Calculations on a neutral Ga antisite on the Al site (Ga(Al)) (site 5 of 5) in GaAl5P2As4 [P3m1] (pure-element reservoirs, 48-atom supercell) with PET-OMat-S (machine-learned potential) yield a formation energy of 0.39 eV. With PET-MAD-S 1.6 (machine-learned potential), we obtain for a neutral Li antisite on the Re site (Li(Re)) in LiReO3 [R3c] (pure-element reservoirs, 40-atom supercell) a formation energy of -2.08 eV. With r2SCAN meta-GGA, we obtain for a neutral Ga vacancy (site 3 of 3) in Ga2AlN3 [P-4m2] (48-atom cell, from the pure elements) a formation energy of 7.34 eV. With DFT (PBEsol), we obtain for a neutral missing Pd atom (v(Pd)) (site 2 of 2) in Pd4GeSe8 [R-3m] (pure-element reservoirs, 26-atom supercell) a formation energy of 2.52 eV. With HSE06 hybrid DFT, we obtain for a neutral missing Hf atom (v(Hf)) in YHfSb [P4/nmm] (pure-element reservoirs, 24-atom supercell) (remark: doubtful: it includes the strain energy of another functional's geometry) a formation energy of 1.27 eV. Calculations on a neutral Nb antisite on the Rh site (Nb(Rh)) in Nb6RhAu [Pm-3] (pure-element reservoirs, 32-atom supercell) with BEEF-vdW (remark: doubtful: it includes the strain energy of another functional's geometry) yield a formation energy of 0.99 eV. Calculations on a neutral missing Hf atom (v(Hf)) (site 2 of 3) in Hf3ZrC2S2 [P3m1] (pure-element reservoirs, 32-atom supercell) with DFT (PBEsol) yield a formation energy of 4.62 eV. With r2SCAN meta-GGA, we obtain for a neutral Ge-on-Ni antisite in Hf4NiGe [I422] (24-atom cell, from the pure elements) a formation energy of -1.38 eV. Calculations on a neutral missing Te atom (v(Te)) (next to 1 Mo and 2 Ta) in TaMo3Se6Te2 [Cm] (pure-element reservoirs, 24-atom supercell) with r2SCAN+rVV10 yield a formation energy of 2.05 eV. Calculations on a neutral Sc antisite on the Zn site (Sc(Zn)) (site 2 of 3) in Sc6Zn5Si [Cmmm] (pure-element reservoirs, 36-atom supercell) with HSE06 hybrid DFT (remark: doubtful: it includes the strain energy of another functional's geometry) yield a formation energy of 1.69 eV. With PET-OMAD-S (machine-learned potential), we obtain for neutral N at an interstitial site (N(i)) in Pd2AgB [R3m] (pure-element reservoirs, 28-atom supercell) a formation energy of 1.63 eV. Calculations on a neutral missing Ga atom (v(Ga)) in Sc4RhZnGa2 [R-3m] (pure-element reservoirs, 32-atom supercell) with SevenNet-0 (machine-learned potential) yield a formation energy of 1.60 eV.